Simulation summary

Task: estimate the optB88-vdW//rev-vdW-DF2 result for CH$_{3}$N(CH)CHCHN(CH$_{2}$)CH$_{2}$ on Ni-terminated δ-Ni$_{2}$Si(100), axes b < a < c (remark: the same calculation in rev-vdW-DF2 missed its lab check).
Answer: energy of formation from CH$_{4}$(g), NH$_{3}$(g) and H$_{2}$(g) 6.66 eV

Task: estimate the r²SCAN+rVV10 result for the etch step (*O)3SiBr + HF(g) + H2O(g) → (*O)3SiF + HBr(g) + H2O(g) (HF replacing Br, with H2O as the proton's relay) on hydroxylated α-cristobalite SiO$_{2}$(101) (4.9 OH/nm², single silanols) (cell area 1.63 nm²).
Answer: vacuum-aligned HOMO level of the starting slab -7.97 eV, lowest unoccupied level of the slab relative to the vacuum level before reaction -1.59 eV, vacuum-referenced energy of the slab's highest occupied state after reaction and desorption of any volatile product -8.21 eV and vacuum-aligned lowest unoccupied level of the product slab, free of gaseous products -1.53 eV

Q: What does harmonic transition-state theory on r²SCAN+rVV10//rev-vdW-DF2 give for the reaction CH3C(CH2)(CH3)N* → CH3C(CH2)CH3* + N* on Si-terminated Mo3Si(110) (remark: the same calculation in rev-vdW-DF2 missed its lab check on barriers)?
A: The 200 °C forward rate constant, log10(k/s⁻¹) is 2.0, the 300 °C forward rate constant, log10(k/s⁻¹) is 4.2, the 400 °C forward rate constant, log10(k/s⁻¹) is 5.7 and the log10 k$_{b}$ (s⁻¹ per site, unit coverages) at 300 °C is 11.3.

Task: estimate the DFT-r2SCAN result for Sb substituting for Si at the (113) twin boundary in C54 TiSi2 (one solute atom per 0.72 nm², with a the shortest axis and c the longest) (remark: not checked against measurements).
Answer: ΔE$_{seg}$ for the lowest-energy segregation site, bulk TiSi$_{2}$ substitutional reference (negative = attractive) -0.84 eV

Q: What does LAK on r²SCAN geometries give for GaN:Zn (P6₃mc) with [Zn] = 6.1×10²⁰ cm⁻³ (1.39% of Ga sites) (regularly spaced neutral dopants, constrained to the pristine r2SCAN cell, no SO coupling) (remark: not checked against measurements)?
A: The spectral weight of the unfolded band at the Fermi surface is 60 %, the relative Zn weight in the band's Fermi-surface states is 6.2 % and the host band weight on the substitution site before doping (at the Fermi surface) is 0.3 %.

Task: estimate the r²SCAN-D4/SMD//B3LYP-D4 with 12 explicit outer waters result for the aqueous equilibrium [Al(C3H2O4)(H2O)4]⁺ ⇌ [Al(C3H2O4)(OH)(H2O)3] + H⁺ (ligand, in any protonation state: malonate) (remark: the same calculation in ωB97M-V/SMD missed its lab check; the method's mean absolute error on like measurements is 2.6 log units).
Answer: dissociation constant (pKa, 25 °C) 5.7

Q: What does DFT-HSE06 give for a pair made of aluminum replacing silicon and the nitrogen vacancy in β-silicon nitride (charge +1, spin 1/2, on the N site with 3 Si at a mean 1.73 Å, about Cs symmetry, nucleus: Si with 4 N at 1.72 to 1.76 Å, 2.97 Å from the atom with the most spin, mean of 2 alike) (remark: this charge is never the stable one; the isotropic part lacks core polarization)?
A: The ²⁹Si isotropic hyperfine coupling constant is -6.88 MHz and the ²⁹Si anisotropic hyperfine parameter b (with A∥ = a + 2b) is -0.46 MHz.

Q: What does ωB97M-V//r²SCAN+rVV10 give for (2,4-dimethylpentadienyl)(ethylcyclopentadienyl)ruthenium adsorbed on diamond(100)-(2×1), with one H on each dimer atom (adsorbed as the whole molecule, 0.99 per square nanometre) (remark: not checked against measurements)?
A: The ΔE$_{ads}$ (negative means binding) is -0.91 eV.

Q: What does DFT-PBEsol give for Ir self-diffusion along the Σ9 (221)[1-10] symmetric tilt grain boundary in fcc Ir (remark: the same calculation in r2SCAN missed its lab check)?
A: The activation energy for diffusion along [1$\bar{1}$0] (including any defect formation energy) is 3.02 eV, the activation energy for diffusion along [11$\bar{4}$] (including any defect formation energy) is 3.08 eV and the activation energy difference relative to bulk diffusion, along the easiest direction is -1.69 eV.

Q: What does r²SCAN+rVV10 give for a vacuum-separated Hf$_{0.5}$Zr$_{0.5}$O$_{2}$ (101) slab containing 8 cation planes and constructed from the non-centrosymmetric orthorhombic structure (space group Pca2_1) (spontaneous polarization along c, Hf and Zr on alternating atomic planes, 2:1 F-for-O exchange, 3 O replaced per 37 Å² of each surface) (remark: not checked against measurements)?
A: The percent change in the distance between cation planes 7 and 8 with respect to the bulk (counting from the positively polarized surface) is -5.7 %.

Task: estimate the scalar-relativistic r²SCAN result for an isolated neutral S–Xe atom pair (classical trajectories on the repulsive branch of the lowest potential curve found, S impinging on stationary Xe, laboratory impact energy) (remark: not checked against measurements).
Answer: elastic stopping cross section at 124 eV 186 eV Å², elastic stopping cross section at 373 eV 329 eV Å², elastic stopping cross section at 1244 eV 540 eV Å² and elastic stopping cross section at 3733 eV 771 eV Å²

Q: What does r²SCAN+rVV10 give for initially bare amorphous Al2O3, after adsorbing 2.7 HF per nm² (1.11 nm² cell) (remark: a rebuilt layer, which a real surface needn't reach; one patch of a glass that a learned potential made)?
A: The VBM of the upper half of the slab vs. vacuum is -7.79 eV and the CBM of the slab's upper half vs. vacuum is -3.37 eV.

Task: estimate the rev-vdW-DF2 result for SiMe2(NMe2)2 adsorbed on bare Cu(111) (adsorbed as the whole molecule, 1.14 per square nanometre).
Answer: shortest bond from adsorbate N to surface Cu 2.41 Å

Q: What does HSE06 (relaxed in HSE06) give for F on O's site in amorphous InGaZnO4 of low density (4.75 g/cm³) (at an O site originally bonded to Ga at 1.86 Å, Zn at 1.96 Å, Zn at 2.00 Å, Zn at 2.07 Å) (remark: a learned potential made the glass; not checked against measurements; one site in one model)?
A: The E$_{c}$ − ε(+1/−1) is -0.37 eV.

Task: estimate the r²SCAN+rVV10 result for the reaction Si-O + H2O → Si-OH + H-O of one molecule with one Si-O bond in non-crystalline Si$_{4}$O$_{5}$N$_{2}$ (reaction product for one scissile bond of 1.65 Å, chosen for a low-energy TS, Si under attack linked to 2 O and 2 N, leaving-group O linked to 2 Si at 91° to that bond) (remark: a learned potential made the glass).
Answer: interatomic distance from the attacked Si center to the leaving-group O 2.51 Å, d(Si–O) between the attacked atom and the O from the molecule 1.64 Å, d(O_molecule–H_transferred) 3.29 Å and separation between the departing oxygen and the hydrogen being transferred 0.97 Å

Task: estimate the r²SCAN+rVV10 result for an O vacancy near the interface of amorphous Al$_{2}$O$_{3}$ on bixbyite In$_{2}$O$_{3}$(001) (1.2 Å into the amorphous Al2O3 from interface 1, total charge 0, reaction: the O vacancy + H2 → 2 H on its cations) (remark: one path at one site in one model; an end point may not be fully relaxed; a lower spin state wasn't relaxed; not checked against measurements).
Answer: backward barrier 1.01 eV